Simulation summary

formula  system  theory  remark  isotropic hyperfine coupling constant a_iso for ¹¹⁵In [MHz]  ¹¹⁵In dipolar hyperfine coupling T (A∥ = A_iso + 2T) [MHz]
cubic indium sesquioxide  substitutional carbon impurity at the oxygen site (C_O), charge +3, spin 1/2, about C1 symmetry, nucleus: In with 5 O at 2.09 to 2.14 Å, 3.64 Å from the atom with the most spin  HSE  this charge is never the stable one; the isotropic part lacks core polarization  69.8  0.95